Computed values

compound, symmetry, system, method, theoretical electronic band gap [eV]
tetragonal cesium potassium rubidium telluride (Cs2KRbTe2), "P-4m2, tetragonal", -, vdW-DF2, 1.46
monoclinic Cd2BaC3N6, "C2/m, monoclinic", -, DD-RSH-CAM, 4.61
SrGa4O7, C2/c, "+1.6% uniaxial strain along [001], other dimensions held", r²SCAN+D4, 3.23
tetragonal IrPtCu2 intermetallic, "P4mm, tetragonal", -, revTPSS, 0.00